DFT results

The band of the rock of CH3 bonded to N (mixed with the antisymmetric N-C stretch of CH3 bonded to N; the 3rd highest in wavenumber of 3 such; 2 modes per cell) at the reacting site before the step NMe2* + H* → HNMe2 (earlier: HNMe2 dissociates at a bond to H) on clean Ru(0001) (cell area 1.0 nm²) was studied in r²SCAN+rVV10 (remark: such values missed their lab check in r2SCAN+rVV10), where its harmonic wavenumber (intensity-weighted mean) equals 1052 cm-1 and its harmonic wavenumber with D in place of H equals 818 cm-1.
a single Co adatom at an A step (with a square microfacet) of Mg(0001) was studied in transition-state theory on r²SCAN+rVV10 (remark: this method missed its lab check on barriers; the adatom is metastable, as it's lower once it enters or rearranges the surface), where its rate per path of descending the step by a hop (25 °C) equals 20000 s⁻¹, its rate per path of descending the step by a hop (100 °C) equals 880000 s⁻¹, its rate per path of descending the step by a hop (250 °C) equals 6.7e+07 s⁻¹ and its rate per path of descending the step by a hop (400 °C) equals 7.3e+08 s⁻¹.
Within ωB97M-V/SMD//B3LYP-D4 with no outer waters, [Fe(C₄H₅O₆)(H₂O)₄]⁺ dissolved in water (octahedral, quintet, ligand bound by 1 alcohol OH and 1 carboxyl O, protonated at alcohol O, carboxyl O and coordinated alcohol O; ligand, in any protonation state: L-tartrate) is found to have a HOMO energy of -8.676 eV, a LUMO energy (may be a diffuse state) of 0.424 eV, a continuum solvation energy of -457.7 kJ/mol and a dipole moment (about the center of mass) of 19.75 D.
The reaction MoCl5 → MoCl4* + Cl* (dissociative adsorption) on clean Cu(100) (1.01 nm² surface cell) was studied in rev-vdW-DF2//r²SCAN+rVV10 (remark: r2SCAN+rVV10 missed its lab check on barriers; the saddle may be that of another motion), where its activation barrier (from the adsorbed state) equals 0.22 eV, its transition-state energy (relative to the separated reactants) equals -2.96 eV and its reverse barrier equals 0.49 eV.